Simulation summary

m-ZrO2, Ca substituting for Zr, charge -1, spin 1/2, about C1 symmetry, nucleus: Zr with 7 O at 2.04 to 2.24 Å, 2.12 Å from the atom with the most spin / DD-PBE0 on HSE06 geometries (remark: this charge is never the stable one) / quadrupole coupling eQVzz/h of ⁹¹Zr: -10.2 MHz / net spin on the atom (in its Voronoi cell): -0.016 electrons